DFT results

| Compound | Symmetry | Case | Method | Atomic volume [Å³ per atom] |
|---|---|---|---|---|
| ordered Ba0.5Sr0.5CaOTe | P3m1, #156 | +1.2% biaxial strain in the (0001) plane | CHGNet 0.3.0 (machine-learned potential) | 30.2 |